[HSE06] C9H9Br3 in P-1, no. 2: calculated bandgap = 4.26 eV